First-principles data

[r²SCAN+rVV10] Cr3NAs (100) surface (#140), 7.9 Å film (remark: doubtful: the cells may be in different spin or electronic states, so their differences needn't come from the stated change): work function = 3.3 eV